DFT results

We ran DFT (PBEsol) on SrPbSb2 (space group P4/mmm) and found that its cell volume per atom is 29 Å^3/atom.
We ran DFT (r2SCAN) on B2 Be2 W3 (space group Immm) and found that its net magnetization is 0.0 Bohr magnetons per atom.
When Li3NiMnO5 (space group C2/m) is calculated with derived from harmonic phonons (r2SCAN+U, with PBEsol+U's Born charges), the harmonic volumetric phonon heat capacity ρc_v at 298 K calculated with r²SCAN+U is 3.65 MJ/(m³·K).
When S6 Ta2 Ti1 (space group P-31m) is calculated with DFT (r2SCAN), the photon-energy span of the hyperbolic band is 0.50 eV, the chroma √(a*² + b*²) is 19, the perceptual lightness L* is 69, the colour coordinate a* is -4, the yellowness (b*) is 19 and the lowest principal plasma energy is 1.13 eV.